Q: What does DFT-r2SCAN give for a complex of Al-site C and Al-site Y in sapphire (Al$_2$O$_3$) (charge +1, C1 symmetry, local vibrational mode: the highest of 3) (remark: its lab check passed, but had no case like this)?
A: The ¹²C→¹³C isotope shift of the harmonic frequency for the defect's C atom is -41.7 cm^-1.

Q: What does DFT-r2SCAN give for a complex of a vacancy and a H interstitial defect in diamond-cubic Ge [Fd$\bar{3}$m] (at the measured lattice, charge -3, C3v symmetry, local vibrational mode: the highest of 2, mainly a stretch of Ge-H) (remark: the cell may be too small)?
A: The H→D isotope shift of the defect's harmonic vibrational frequency is -581.2 cm^-1 and the H/D wavenumber ratio in the harmonic approximation on deuteration of the defect is 1.405.

Q: What does DFT-r2SCAN give for a complex of Zr-site Y and a H interstitial defect in hafnium zirconium oxide HfZrO$_4$ [Pc] (polar orthorhombic phase, Hf and Zr in alternate (001) planes, charge 0, C1 symmetry, local vibrational mode: the 3rd highest of 3, a bend or wag of H across its bond to O) (remark: may lie within the host's longitudinal optical band)?
A: The Δω$_{harm}$ (¹⁶O → ¹⁸O at an O site 0.97 Å from the defect H) is -2.1 cm^-1.

Q: What does DFT-r2SCAN give for a complex of Si-site P and a H interstitial defect in alpha-quartz SiO$_2$ (charge 0, C1 symmetry, local vibrational mode: the 3rd highest of 6, a bend or wag of H across its bond to P) (remark: may lie within the host's longitudinal optical band)?
A: The Δω$_{harm}$ (¹⁶O → ¹⁸O at an O site 1.60 Å from the defect P) is -4.6 cm^-1.

Task: estimate the DFT-r2SCAN result for a complex of Si-site C and a Si vacancy in β-Si$_3$N$_4$ (charge -4, C1 symmetry, local vibrational mode: the highest of 2 found about its light atoms, mainly a stretch of N-C) (remark: the structure may be metastable in r2SCAN; further local modes may be missing).
Answer: ¹²C→¹³C isotope shift of the harmonic frequency for the defect's C atom -30.4 cm^-1 and harmonic ¹⁴N → ¹⁵N isotope shift for an N atom 1.25 Å from the defect C atom -28.6 cm^-1

Task: estimate the DFT-r2SCAN result for Y-site Si in cubic Y$_2$O$_3$ (charge +1, C2 symmetry, local vibrational mode: the 4th highest of 4) (remark: its lab check passed, but had no case like this).
Answer: change in harmonic wavenumber when the defect's silicon-28 atom is replaced by silicon-30 -3.1 cm^-1

Task: estimate the DFT-r2SCAN result for a complex of Ga-site Si and a H interstitial defect in CuAu-type InGaAs$_2$ (In and Ga in alternate (001) planes (the real alloy is mostly random), charge 0, Cs symmetry, local vibrational mode: the 5th highest of 5, an asymmetric As-Si-As stretch).
Answer: change in harmonic wavenumber when the defect's silicon-28 atom is replaced by silicon-30 -10.3 cm^-1

Q: What does DFT-r2SCAN give for a complex of C-site S and a H interstitial defect in 4H-SiC [P6$_3$mc] (4H polytype, charge +1, Cs symmetry, local vibrational mode: the highest of 3, mainly a stretch of Si-H)?
A: The H→D isotope shift of the defect's harmonic vibrational frequency is -618.7 cm^-1 and the H/D wavenumber ratio in the harmonic approximation on deuteration of the defect is 1.398.

Q: What does DFT-r2SCAN give for Be on Ga's site next to interstitial H in wurtzite GaN [P63mc] (charge 0, C3v symmetry, local vibrational mode: the 4th highest of 5, in a phonon gap) (remark: its lab check passed, but had no case like this)?
A: The H→D isotope shift of the defect's harmonic vibrational frequency is -5.1 cm^-1, the H/D wavenumber ratio in the harmonic approximation on deuteration of the defect is 1.011 and the harmonic ¹⁴N → ¹⁵N isotope shift for an N atom 1.01 Å from the defect H atom is -5.3 cm^-1.

Q: What does DFT-r2SCAN give for a complex of Au at a substitutional site and a F interstitial defect in diamond cubic Si [Fd$\bar{3}$m] (charge 0, C1 symmetry, local vibrational mode: the only one found about its light atoms, mainly a stretch of Si-F) (remark: the ground state's spin is unsure; further local modes may be missing)?
A: The harmonic frequency shift on substituting ³⁰Si for ²⁸Si at a neighboring site 1.61 Å from the defect F atom is -10.2 cm^-1.

Q: What does DFT-r2SCAN give for a complex of Hf-site Nb and Hf-site Si in monoclinic HfO$_2$ (charge +1, C1 symmetry, local vibrational mode: the 2nd highest of 2, mainly a stretch of O-Si) (remark: its lab check passed, but had no case like this; may lie within the host's longitudinal optical band)?
A: The change in harmonic wavenumber when the defect's silicon-28 atom is replaced by silicon-30 is -6.7 cm^-1 and the Δω$_{harm}$ (¹⁶O → ¹⁸O at an O site 1.66 Å from the defect Si) is -26.9 cm^-1.

Task: estimate the DFT-r2SCAN result for a complex of As-site O and Al-site Si in cubic AlAs (charge +1, C3v symmetry, local vibrational mode: the 5th highest of 5, 2-fold degenerate, in a phonon gap) (remark: its lab check passed, but had no case like this).
Answer: Δω$_{harm}$ (¹⁶O → ¹⁸O at the defect O) -1.8 cm^-1

Q: What does DFT-r2SCAN give for N on O's site in bixbyite In2O3 [Ia-3] (charge -1, C1 symmetry, local vibrational mode: the only one, mainly a stretch of In-N) (remark: its lab check passed, but had no case like this)?
A: The harmonic wavenumber shift Δν for ¹⁵N-for-¹⁴N substitution at the defect's nitrogen atom is -19.8 cm^-1.

Task: estimate the DFT-r2SCAN result for a complex of Al-site B and a H interstitial defect in wurtzite AlN (charge -1, Cs symmetry, local vibrational mode: the 4th highest of 5, in a phonon gap) (remark: its lab check passed, but had no case like this).
Answer: Δω$_{harm}$ (¹¹B→¹⁰B at defect B) 6.3 cm^-1 and harmonic ¹⁴N → ¹⁵N isotope shift for an N atom 1.64 Å from the defect B atom -2.2 cm^-1

Q: What does DFT-r2SCAN give for O-site N in wurtzite ZnO (charge -1, C3v symmetry, local vibrational mode: the highest of 3, 2-fold degenerate) (remark: its lab check passed, but had no case like this)?
A: The harmonic wavenumber shift Δν for ¹⁵N-for-¹⁴N substitution at the defect's nitrogen atom is -18.0 cm^-1.

Q: What does DFT-r2SCAN give for a complex of a H interstitial defect and a H interstitial defect in 2H-WS$_2$ (2H polytype, at the measured lattice, charge 0, C2h symmetry, local vibrational mode: the 4th highest of 5, mainly a rattling of the whole H2 molecule)?
A: The isotope shift of the harmonic frequency on replacing both H atoms of the defect with D is -159.5 cm^-1 and the harmonic H/D frequency ratio with both H atoms of the defect replaced by D is 1.321.

Q: What does DFT-r2SCAN give for N on O's site next to a vacancy of In in InGaZnO4 [P2/m] (Ga and Zn ordered in rows, charge +4, C1 symmetry, local vibrational mode: the highest of 5) (remark: its lab check passed, but had no case like this; the structure may be metastable in r2SCAN)?
A: The harmonic wavenumber shift Δν for ¹⁵N-for-¹⁴N substitution at the defect's nitrogen atom is -35.4 cm^-1 and the Δω$_{harm}$ (¹⁶O → ¹⁸O at an O site 1.23 Å from the defect N) is -16.2 cm^-1.

Q: What does DFT-r2SCAN give for a complex of N-site C and N-site C in sinoite (Si$_2$N$_2$O) (charge +2, C1 symmetry, local vibrational mode: the 2nd highest of 2, mainly a stretch of Si-C, in a phonon gap) (remark: its lab check passed, but had no case like this; the structure may be metastable in r2SCAN; may lie within the host's longitudinal optical band)?
A: The harmonic frequency shift on substituting ³⁰Si for ²⁸Si at a neighboring site 1.88 Å from the defect C atom is -4.2 cm^-1.

Task: estimate the DFT-r2SCAN result for the O self-interstitial in baddeleyite (ZrO$_2$) (charge 0, at a 3-fold site of O, C1 symmetry, local vibrational mode: the only one, mainly a stretch of O-O) (remark: its lab check passed, but had no case like this).
Answer: Δω$_{harm}$ (¹⁶O → ¹⁸O at the defect O) -25.4 cm^-1 and harmonic mode shift Δν upon ¹⁸O labeling of one ¹⁶O site 1.48 Å away from the defect O -26.3 cm^-1

Task: estimate the DFT-r2SCAN result for a complex of La-site Zr and the O self-interstitial in A-La$_2$O$_3$ (charge -1, C3 but nearly C3v symmetry, local vibrational mode: the highest of 2, an asymmetric Zr-O-O stretch) (remark: its lab check passed, but had no case like this).
Answer: Δω$_{harm}$ (¹⁶O → ¹⁸O at the defect O) -27.4 cm^-1 and harmonic mode shift Δν upon ¹⁸O labeling of one ¹⁶O site 2.43 Å away from the defect O -4.6 cm^-1

Q: What does DFT-r2SCAN give for a complex of O-site F and a H interstitial defect in zircon (ZrSiO$_4$) (charge -1, C1 symmetry, local vibrational mode: the highest of 4, mainly a stretch of Si-H) (remark: a nearby empty level may soften the modes too much)?
A: The H→D isotope shift of the defect's harmonic vibrational frequency is -640.8 cm^-1, the H/D wavenumber ratio in the harmonic approximation on deuteration of the defect is 1.391 and the harmonic frequency shift on substituting ³⁰Si for ²⁸Si at a neighboring site 1.46 Å from the defect H atom is -2.3 cm^-1.

Q: What does DFT-r2SCAN give for a H interstitial defect in rhombohedral perovskite LaAlO$_3$ (charge +1, C1 symmetry, local vibrational mode: the 2nd highest of 3, a bend or wag of H across its bond to O)?
A: The H→D isotope shift of the defect's harmonic vibrational frequency is -325.9 cm^-1 and the H/D wavenumber ratio in the harmonic approximation on deuteration of the defect is 1.394.